Simulation summary

crystal & space group & case & method & result & experiment \\
\hline
spinel ZnIn2O4 & Fd-3m & - & GGA-PBEsol & calculated density 6.714 g cm⁻³; avg. NN distance r_NN 2.066 Å; cell length a 8.923 Å; average nearest-neighbor distance at the 6-coordinate In site 2.181 Å & - \\
Si4C & C2/m & at 9 GPa & PET-OMAD-S (machine-learned potential) & V/N 14.9 A^3/atom & - \\
Ga5Al3Se8 & P3m1 & - & MACE-MPA-0+D3(BJ) (machine-learned potential) & enthalpy of formation -0.64 eV/atom & - \\
6H-ZnS & P63mc & - & HSE06@PBE & theoretical energy band gap 3.45 eV & band gap = 3.84 eV (6H) \\